Simulation summary

gaseous V(OEt)3, name: triethoxovanadium by ωB97M-V//ωB97X-D3(BJ) (remark: not checked against measurements) → adiabatic ionization energy 6.58 eV
N-substituted ZnTe (F-43m, Te-site dopant fraction 6.25%, dopant concentration 1.1×10²¹ cm⁻³), without spin-orbit coupling, r2SCAN+rVV10 cell size and shape kept as before doping, periodically spaced neutral dopants by TASK on r²SCAN geometries (remark: not checked against measurements) → shift on doping of the lowest level into which the conduction band edge splits -0.659 eV, spectral weight of the lowest level into which the conduction band edge splits 71 %, shift on doping of the second-lowest level into which the conduction band edge splits 1.042 eV, spectral weight of the second-lowest level into which the conduction band edge splits 24 %
amorphous multicomponent oxide with In, Ga and Zn cations in a mole ratio of 3:1:1, O atom (bonded to 3 In and 1 Zn; 3.44 Å from the defect) at interstitial H (charge +1; as a hydroxyl; nearest metals In at 2.5 Å, Ga at 2.6 Å, In at 2.7 Å, In at 2.7 Å and In at 2.7 Å) by LAK on r²SCAN geometries (remark: such values missed their lab check; a learned potential made the glass) → quadrupole coupling C_Q of ¹⁷O 1.78 MHz
amorphous In-Zn oxide (In:Zn = 1:5), O atom (bonded to 1 In and 3 Zn; 3.10 Å from the defect) at an O vacancy holding one H (charge +1; as H on metal; the missing O was bonded to 1 In and 3 Zn; nearest metals Zn at 2.1 Å, Zn at 2.2 Å, Zn at 2.4 Å, In at 2.4 Å and Zn at 3.1 Å) by LAK on r²SCAN geometries (remark: such values missed their lab check; a learned potential made the glass) → quadrupole coupling C_Q of ¹⁷O -2.87 MHz
amorphous multicomponent oxide with In, Ga and Zn cations in a mole ratio of 2:1:3, O atom (bonded to 1 In, 1 Ga and 2 Zn; 3.16 Å from the defect) at an O vacancy holding one H (charge +1; as H on metal; the missing O was bonded to 2 In and 1 Ga; nearest metals In at 2.1 Å, In at 2.3 Å, Ga at 2.7 Å, Zn at 3.0 Å and Ga at 3.2 Å) by HSE06 on r²SCAN geometries (remark: such values missed their lab check; a learned potential made the glass; includes a lasting rearrangement of the glass; the sign means little, as η is near 1) → quadrupole coupling C_Q of ¹⁷O 2.81 MHz
near-interface Si vacancy at nitrided SiO$_{2}$ on the polar faces of 4H-SiC, 3.2 Å into the 4H-SiC from interface 1, the Si face, (0001), of 4H-SiC against nitrided SiO2, at a site bonded to 4 C by HISS (remark: one site in one model; the same calculation in HSE06 missed its lab check) → effective correlation energy U (charge -2) 0.57 eV, effective correlation energy U (charge -3) 0.57 eV
amorphous multicomponent oxide with In, Ga and Zn cations in a mole ratio of 1:2:1, O atom (of a hydroxyl; neighbours Ga at 1.90 Å (which has 4 O), Ga at 1.95 Å (5 O); H at 0.967 Å; 0.97 Å from the defect) at interstitial H (charge +1; as a hydroxyl; nearest metals Ga at 2.4 Å, Ga at 2.5 Å, Zn at 2.9 Å, In at 3.1 Å and Ga at 3.2 Å), broadened by 1 eV, energy scale aligned to the experimental peak of ZnO by r²SCAN with a full core hole (remark: not checked against measurements; a learned potential made the glass) → peak cross-section of the O K-edge absorption (1st of 2 peaks) 1.42 Mb, peak cross-section of the O K-edge absorption (2nd of 2 peaks) 0.54 Mb
an As dangling bond (backed by two Ga and one As) near the interface of Al2O3 on As-terminated GaAs(001), 1.2 Å into the GaAs from interface 1, the upper As-terminated (001) face of GaAs against Al2O3, total charge -1, reaction: As-H + H in a bond of the channel → bare As + H2 by HISS (remark: one path at one site in one model; the bonds that change differ from those named; not checked against measurements) → energy of the initial state relative to the neutral dangling bond alone, H2 in the gas and an electron at the conduction edge of GaAs -1.58 eV, energy of the final state relative to the neutral dangling bond alone, H2 in the gas and an electron at the conduction edge of GaAs -1.37 eV
diamond (carbon), point defect $\mathrm{Ru_{C}}$, charge -1, spin 1/2, about C3v symmetry, nucleus: C with 4 C at 1.54 to 1.56 Å, 3.1 Å from the atom with the most spin, mean of 3 alike by r²SCAN on HSE06 geometries (remark: in a test radical the isotropic part was over 25% off the all-electron value) → isotropic ¹³C hyperfine coupling a 9.61 MHz, axial ¹³C hyperfine coupling b (A∥ = a + 2b) 0.49 MHz
reaction CCCCC* → CCC* + C2* on Al/Cu-terminated η2-CuAl(001) (axes b < c < a) by optB88-vdW//rev-vdW-DF2 (remark: not checked against measurements) → reaction energy (each species adsorbed separately) 1.32 eV
metathesis reaction IrHF$_{5}$ + BH$_{3}$ → IrH$_{2}$F$_{4}$ + BH$_{2}$F in the gas phase by ωB97X-D3(BJ) (remark: a species has a lower, rearranged form) → Ir-H distance (new bond in the first product) 1.54 Å, Ir-H Mayer bond order (new bond in the first product) 0.81, Hirshfeld charge on the Ir in the first product 0.66 e
CuBe [Pm$\bar{3}$m], decohesion between adjacent (100) planes, cleaved between atomic layers 1.34 Å apart, one surface Cu-terminated and the other Be-terminated by DFT (r2SCAN) → traction (at a rigid opening of 1.05 Å) 22.1 GPa, traction (at a rigid opening of 1.4 Å) 16.8 GPa, traction (at a rigid opening of 1.9 Å) 10.2 GPa, traction (at a rigid opening of 2.6 Å) 4.64 GPa, traction (at a rigid opening of 3.6 Å) 1.18 GPa